DFT results

formula & case & theory & remark & isotropic part of the ⁹³Nb hyperfine tensor [MHz] \\
\hline
baddeleyite-type HfO$_2$ & niobium–vacancy defect pair (Nb$_\text{Hf}$–V$_\text{O}$), charge 0, spin 1/2, on the O site with 4 Hf at a mean 2.20 Å, about C1 symmetry, nucleus: Nb with 6 O at 2.04 to 2.24 Å, part of the defect and with the most spin & PBEsol on HSE06 geometries & transition-metal guests' couplings missed their lab check; much of the isotropic part may be the PAW potential's error; the PAW potential put a test molecule's isotropic part far off; the orbital term is left out, and may be large & -90.4 \\
α-Al$_2$O$_3$ & niobium atom occupying an aluminum lattice site, charge 0, spin 1, about C3 symmetry, nucleus: Nb with 6 O at 2.04 to 2.13 Å, part of the defect and with the most spin & PBEsol on HSE06 geometries & transition-metal guests' couplings missed their lab check; much of the isotropic part may be the PAW potential's error; the PAW potential put a test molecule's isotropic part far off; the orbital term is left out, and may be large & -154 \\